DFT results

With DFT (PBEsol), we obtain for B1 F4 In1 S1 (F-43m, cubic) an E_form of -1.9 eV/atom.
Calculations on Al1 W3 (P2/m, monoclinic) with SevenNet-0 (machine-learned potential) yield an E_form of -0.1 eV/atom.